Calculated properties

Formula	System	Functional	Remark	Wavenumber ν̃ of the lowest of three localised fluorine vibrations in a static lattice [cm⁻¹]	Frequency ν of the second stiffest of the three localized F modes with the host held fixed [cm⁻¹]	F local vibrational mode (LVM) frequency, highest of three, host frozen [cm⁻¹]
subsurface interstitial F under the Ru(10-11) surface	1.5 F atoms/nm², most stable site 2.15 to 4.3 Å deep	rev-vdW-DF2	metastable, as a structure with a displaced host atom lies lower	440	462	566
F at a subsurface interstitial site of W(100)	F coverage of 1.2 atoms/nm², most favorable site 2.15 to 4.3 Å beneath the surface	rev-vdW-DF2	-	360	459	612
F at a subsurface interstitial site of Cu(111)	3 F adatoms per cell (5.9 nm⁻²), the most weakly bound one moved to its preferred subsurface site no deeper than 2.15 Å while the rest remain adsorbed	rev-vdW-DF2	a host atom moved far off its site; metastable, as a structure with another adatom moved lies lower	141	224	316